Simulation summary

baddeleyite (ZrO2), hydrogen in an interstitial position paired with zirconium-site lanthanum, charge +1, spin 1/2, about C1 symmetry, nucleus: Zr with 7 O at 2.03 to 2.32 Å, 3.95 Å from the atom with the most spin by HSE06 hybrid DFT (remark: a lower, rearranged state exists) => quadrupole coupling eQVzz/h of ⁹¹Zr 25.0 MHz, field-gradient asymmetry η 0.81, net spin on the atom (in its Voronoi cell) 0.005 electrons, net s spin on the atom (in its PAW sphere) 0.001 electrons, net p spin on the atom (in its PAW sphere) 0.002 electrons, net d spin on the atom (in its PAW sphere) 0.001 electrons
HfZrO4 [Pc], Ga on Hf's site next to N on O's site, polar orthorhombic phase, Hf and Zr in alternate (001) planes, charge -1, spin 1/2, on the O site with 2 Hf and 1 Zr at a mean 2.11 Å, about C1 symmetry, nucleus: Zr with 6 O at 2.02 to 2.31 Å and 1 N at 2.25 Å, 2.25 Å from the atom with the most spin by DD-PBE0 on HSE06 geometries (remark: this charge is never the stable one) => quadrupole coupling eQVzz/h of ⁹¹Zr 24.0 MHz, net spin on the atom (in its Voronoi cell) -0.005 electrons